We ran r2SCAN+SOC on SmMgIn (space group P-62m, no. 189) (remark: The undoped crystal's own electrons and holes change the coefficient by 10 μV/K or more up to 10²⁰ per cm³ at 300 K, up to 10²¹ at 600 K and up to 10²¹ at 900 K, and the second set's often at heavier doping and lower temperature too. Those values, of which some even have their sign reversed, hang on the overlap, and on giving electrons and holes the same relaxation time. r2SCAN can close a real gap. In the DFT code and without spin-orbit coupling, HSE06 gives these bands no gap) and found that its undoped conductivity over relaxation time (300 K) is 41 ×10¹⁸ per Ω m s, its undoped conductivity over relaxation time (600 K) is 41 ×10¹⁸ per Ω m s and its undoped conductivity over relaxation time (900 K) is 44 ×10¹⁸ per Ω m s.

We ran r²SCAN on Cd<sub>2</sub>PCl<sub>2</sub> (space group P2<sub>1</sub>/c, no. 14) and found that its rms displacement along one axis at 298 K (Cd) is 0.156 Å, its rms displacement along one axis at 298 K (P) is 0.101 Å and its rms displacement along one axis at 298 K (Cl) is 0.148 Å.

When lanthanum orthovanadate (space group I4<sub>1</sub>/a, no. 88) is calculated with r²SCAN, the mean phonon frequency (La) is 127 cm-1, the mean phonon frequency (V) is 411 cm-1 and the mean phonon frequency (O) is 414 cm-1.

We ran r²SCAN on VWMo<sub>6</sub> (space group P4/mmm, no. 123) and found that its electron phonon coupling lambda is 0.31, its three lowest branches share of lambda is 12 %, its superconducting temperature is 0.00 K, its superconducting temperature anisotropic is 0.00 K, its Sommerfeld coefficient with phonon enhancement is 12 mJ/(K² mol of formula units) and its states of both spins at Fermi level is 0.49 per eV per atom.